First-principles data

Crystal	Case	Functional	Remark	Core-level O 1s binding energy (from the vacuum level of the adsorbate-free surface, calibrated to one measured line) [eV]	Core-level O 1s binding-energy shift (relative to the substrate's own line) [eV]	Final-state (screening) part of the O 1s shift (relative to the substrate's own line) [eV]
α-cristobalite SiO2(101) slab with single (Q3) silanols at a coverage of 4.9 nm⁻²	O atom (in C9H17N2O3Zr; bonded to H and O; donating an H bond to O) of the adsorbed product of the step O-Zr(C5H5)(NMe2)2* + O3 → O-Zr(C5H5)(NMe2)(NMeCH2-OOOH)* (earlier: ZrCp(NMe2)3 binds at O-H and loses NMe2 as HNMe2), 0.61 nm⁻² coverage	r2SCAN ΔSCF on r2SCAN+rVV10 geometries	its lab check passed, but had no case like this; the product may have lower forms; less sure, as electrons probably drifted into a level that the hole pulls down	539.06	1.09	-0.28